DFT results

crystal; space group; method; total spin magnetic moment with spin-orbit coupling [μB per formula unit]
Hf3CuZn3; Imm2; r²SCAN; 0.48
Ti₃Te₄; C2/m, no. 12; r²SCAN+rVV10; 0.67
HfZrNi₁₀; Pmmm, no. 47; r²SCAN; 3.14
Rb₃SrPu₂O₉; Cm, no. 8; r²SCAN+U; 0.91
Ca₂IrO₄; I4₁/acd, no. 142; r²SCAN; 0.13
BaCa₃Ir; P6₃/mmc, no. 194; r²SCAN; 0.64
Rb₂CdNpO₆; Fm3̄m, no. 225; r²SCAN; 0.32
TaNi₁₂Ga₃; P4/mmm, no. 123; r²SCAN; 1.73
Y₆CuTe₂; P6̄2m, no. 189; r²SCAN+rVV10; 0.50
Sc2SnO; Pnma; r²SCAN; 0.47
Ba₂LaPt; P4/nmm, no. 129; r²SCAN; 0.09
Ta₂Co₃Ni₃; Pmmm, no. 47; r²SCAN; 0.81
La₂Rh₄GaSb₃; P4̄m2, no. 115; r²SCAN; 0.57
Fr₂SbF₈; C2/m, no. 12; r²SCAN; 0.99
LaNiPt2; R-3m; r²SCAN; 0.43
Cs₄TlPu₃O₁₂; I4/mmm, no. 139; r²SCAN+U; 2.89
Mg2Ru5SnSi2; P4/mbm; r²SCAN; 1.34
HfZr₃N₂; P3̄m1, no. 164; r²SCAN; 0.71
YHfRh; C2/m; r²SCAN; 0.38
Cs₄NaU₃O₁₂; Im3̄m, no. 229; r²SCAN; 0.00
La₄PdSn₃; Pmm2, no. 25; r²SCAN; 0.07
Th₄Fe₁₃Sn₅; P4/mbm, no. 127; r²SCAN; 33.39
La₆PtSb₂; P6̄2m, no. 189; r²SCAN+rVV10; 0.81
Ti₂TeS₂; P2₁/m, no. 11; r²SCAN; 0.23